[HSE06@PBE] monoclinic Mg3ZnGe4O12 [C2, No. 5]: computed band gap = 4.07 eV